DFT results

At the r²SCAN with semicore states level, an O atom (bonded to 3 In and 1 Zn at 2.01 to 2.19 Å) in amorphous InGaZnO4 (cooled at 270 K/ps) (defect-free, quenched sample 3) (remark: such values missed their lab check; a learned potential made the glass; the sign means little, as η is near 1) shows a ¹⁷O quadrupolar coupling constant C_Q of -2.54 MHz.